Calculated properties

Calculations on a single Rh adatom at an A-type step on Rh(111) with transition-state theory on RPBE with PBEsol's prefactor (remark: the same calculation in r2SCAN+rVV10 missed its lab check on barriers; only a scale, as the barrier is under 3 kT) yield a rate per path of hopping on the terrace (400 °C) of 1.7e+11 s⁻¹.

Calculations on an isolated Cu adatom at the A-type step (square microfacet) of Ir(111) with transition-state theory on RPBE with r2SCAN+rVV10's prefactor (remark: the same calculation in r2SCAN+rVV10 missed its lab check on barriers) yield a rate per path of hopping on the terrace (25 °C) of 9.5e+09 s⁻¹, a rate per path of hopping on the terrace (100 °C) of 2.8e+10 s⁻¹ and a rate per path of hopping on the terrace (250 °C) of 9.8e+10 s⁻¹.

With transition-state theory on r2SCAN+rVV10 with RPBE's prefactor, we obtain for an isolated Ag adatom at the A-type step (square microfacet) of Co(0001) (remark: this method missed its lab check on barriers; only a scale, as the barrier is under 3 kT) a rate per path of hopping on the terrace (25 °C) of 1.2e+11 s⁻¹, a rate per path of hopping on the terrace (100 °C) of 1.7e+11 s⁻¹, a rate per path of hopping on the terrace (250 °C) of 2.7e+11 s⁻¹ and a rate per path of hopping on the terrace (400 °C) of 3.4e+11 s⁻¹.

Calculations on a lone copper adatom at an A step on Cu(111) whose edge has tin in every second site with transition-state theory on PBEsol with r2SCAN+rVV10's prefactor (remark: the same calculation in r2SCAN+rVV10 missed its lab check on barriers; the adatom is metastable, as it's lower once it enters or rearranges the surface; the added element's arrangement is assumed; only a scale, as the barrier is under 3 kT) yield a rate per path of hopping on the terrace (25 °C) of 1.5e+11 s⁻¹, a rate per path of hopping on the terrace (100 °C) of 2.5e+11 s⁻¹, a rate per path of hopping on the terrace (250 °C) of 4.5e+11 s⁻¹ and a rate per path of hopping on the terrace (400 °C) of 6.3e+11 s⁻¹.

With transition-state theory on PBEsol, we obtain for an isolated W adatom at the A-type step (square microfacet) of Ru(0001) (remark: the same calculation in r2SCAN+rVV10 missed its lab check on barriers; the adatom is metastable, as it's lower once it enters or rearranges the surface) a rate per path of hopping on the terrace (25 °C) of 82 s⁻¹, a rate per path of hopping on the terrace (100 °C) of 10000 s⁻¹, a rate per path of hopping on the terrace (250 °C) of 2.6e+06 s⁻¹ and a rate per path of hopping on the terrace (400 °C) of 5.5e+07 s⁻¹.

With transition-state theory on PBEsol with r2SCAN+rVV10's prefactor, we obtain for a single Mg adatom at a close-packed step of Mo(110) (remark: the same calculation in r2SCAN+rVV10 missed its lab check on barriers) a rate per path of hopping on the terrace (25 °C) of 1.5e+09 s⁻¹, a rate per path of hopping on the terrace (100 °C) of 6.7e+09 s⁻¹, a rate per path of hopping on the terrace (250 °C) of 3.8e+10 s⁻¹ and a rate per path of hopping on the terrace (400 °C) of 1e+11 s⁻¹.